Calculated properties

We ran PBEsol on tetragonal Zr5MoSi4 [P4/m] and found that its min. optical phonon freq. at Γ (imag. as negative) is 121.2 cm⁻¹, its basal-plane ρ_e-ph at room temperature is 17.92 μΩ-cm, its c-axis electron-phonon resistivity at room temperature is 19.94 μΩ-cm, its e-ph coupling constant is 0.206 and its electron MFP at room temperature is 10.76 nm.
We ran HSE06 on orthorhombic Hf2VSi2Ge [Cmmm] (on the lattice of Ti2VSi2Ge) and found that its min. optical phonon freq. at Γ (imag. as negative) is 49.73 cm⁻¹.
When Ta2MoCO2 [Pm] is calculated with PBEsol, the min. optical phonon freq. at Γ (imag. as negative) is 106.9 cm⁻¹.
We ran PBEsol on ZnHfN2 [I-42d] and found that its min. optical phonon freq. at Γ (imag. as negative) is 130.6 cm⁻¹, its orientationally averaged electronic relative permittivity ε_r,∞ is 6.929, its κ_l,avg (300 K) is 19.36 W/m·K, its lattice thermal conductivity perpendicular to the c axis at room temperature is 18.74 W/m·K, its lattice thermal conductivity parallel to c (300 K) is 20.59 W/m·K and its orientation-averaged phonon thermal conductivity at room temperature for isotopically pure material is 20.43 W/m·K.
When ZnGeN2 [I-42d] (-1% biaxial strain in the (001) plane) is calculated with PBEsol, the min. optical phonon freq. at Γ (imag. as negative) is 165.1 cm⁻¹.
When rhombohedral WPd4 [R-3m] is calculated with EAM (force field), the min. optical phonon freq. at Γ (imag. as negative) is 39.60 cm⁻¹.
We ran HSE03+SOC on cubic AgPtAs [F-43m] and found that its min. optical phonon freq. at Γ (imag. as negative) is 128.2 cm⁻¹.
We ran PBEsol on cubic ScAgGa2 [Fm-3m] and found that its min. optical phonon freq. at Γ (imag. as negative) is 113.5 cm⁻¹.